DFT results

Crystal  Symmetry  System  Theory  Result
Zn2Sn2SbP3  C2  interstitial Na  the study of a defect (r²SCAN+rVV10, against HSE06's band edges)  ΔHf of the defect at EF = E_VBM + Eg/2 in its most favorable growth limit 1.18 eV; ΔEf of the interstitial (EF at mid-gap, μ of the pure element) 0.24 eV
BaTe2O6  Cmcm, #63  Ti atom occupying a Te lattice site  the study of a defect (r²SCAN, against HSE06's band edges, with one trapped carrier's self-interaction removed)  ΔHf of the defect at EF = E_VBM + Eg/2 in its most favorable growth limit 1.28 eV; mid-gap defect formation energy minimised over sites and allowed chemical potentials 1.02 eV
MgB7  Imma, #74  Ag at an interstitial site  the study of a defect (r²SCAN, against HSE06's band edges)  ΔHf of the defect at EF = E_VBM + Eg/2 in its most favorable growth limit 3.50 eV; ΔEf of the interstitial (EF at mid-gap, μ of the pure element) 3.50 eV
Al2Ge2O7  C2/c, #15  Na at an interstitial site  the study of a defect (r²SCAN, against HSE06's band edges, with one trapped carrier's self-interaction removed)  ΔHf of the defect at EF = E_VBM + Eg/2 in its most favorable growth limit 0.48 eV; ΔEf of the interstitial (EF at mid-gap, μ of the pure element) -1.51 eV
GaGe2Sb  I-42d, #122  Pt at an interstitial site  the study of a defect (r²SCAN+rVV10, against HSE06's band edges)  ΔHf of the defect at EF = E_VBM + Eg/2 in its most favorable growth limit 2.43 eV
TlI-type SnS  -  Zn at an interstitial site  the study of a defect (r²SCAN+rVV10, against HSE06's band edges)  ΔHf of the defect at EF = E_VBM + Eg/2 in its most favorable growth limit 1.70 eV; ΔEf of the interstitial (EF at mid-gap, μ of the pure element) 0.75 eV
ZrO2  P42/nmc  interstitial Co  the study of a defect (r²SCAN, against HSE06's band edges)  ΔHf of the defect at EF = E_VBM + Eg/2 in its most favorable growth limit 2.14 eV; ΔEf of the interstitial (EF at mid-gap, μ of the pure element) 2.14 eV
Sb2SiTe4  R-3m, #166  H at an interstitial site  the study of a defect (r²SCAN+rVV10, against HSE06's band edges)  ΔHf of the defect at EF = E_VBM + Eg/2 in its most favorable growth limit 1.22 eV